Computed values

ωB97M-V/SMD//B3LYP-D4 run on the first transition state in the aqueous cleavage of the Sn-O bond of Sn(OH)-OSnOH (a cluster model of SnO) by HF2⁻, 3 further explicit waters, etchant at 1 mol/L, a path on which the metal first binds the new group; at this point: Sn-F forms and H transfer finished: Wiberg bond order between the central Sn and the leaving O = 0.49, IAO atomic charge at the Sn centre = 1.09 e, intrinsic atomic orbital (IAO) charge of the departing oxygen = -0.87 e, WBI(Sn–F, forming) = 0.29